DFT results

Within PBEsol, ordered Sn0.25Si0.75O2 (C2) (+4.5% biaxial strain parallel to (001)) (remark: without LO-TO splitting) is found to have a highest phonon wavenumber at q = 0 (without LO–TO splitting) of 1167 1/cm.